{"formula": "Al2Lu", "sg": "Fd-3m", "case": "Lu on Al's site paired with one Al vacancy", "xc": "r²SCAN", "remark": "not checked against measurements", "binding energy (positive if they attract) (Al vacancy and Lu on Al's site) [eV]": 0.41}
{"formula": "gaseous HfCl2(NH2)⁻", "case": "singlet, anion of: amidodichlorohafnium", "xc": "ωB97X-D3(BJ)", "Hirshfeld charge on the Hf atom [e]": 0.01, "Hirshfeld charge on each Cl atom [e]": -0.36, "Hirshfeld charge on the amido ligand [e]": -0.29}